First-principles data

Al3P2As (P21, No. 4), Sn incorporated on the P sublattice (site 2 of 2), 1 in 16 / LDA (remark: doubtful: it includes the strain energy of another functional's geometry) / substitution energy E_sub: 2.8 eV
GaAl3PAs3 (P3m1, No. 156), neutral Al monovacancy (next to 4 As), 32-atom cell / HSE06 (remark: doubtful: a hybrid seldom loses a moment, so this one has probably kept a false state from its start) / calculated widest DOS gap near the Fermi level E_F: 1.441 eV / calculated electronic gap between occupied and empty levels: 0.000 eV / M_tot per cell: 0.000 μB / largest atomic spin magnetic moment: 0.000 μB
Pt7Sn (Fm-3m) / r2SCAN+SOC / N(E) within ~0.4 eV of E_F: 0.910 states/eV per atom
La3Pt3Ge (P-1, No. 2), Sb incorporated on the Ge sublattice, 1 in 4 / MS0 (remark: doubtful: it includes the strain energy of another functional's geometry) / substitution energy E_sub: 0.0 eV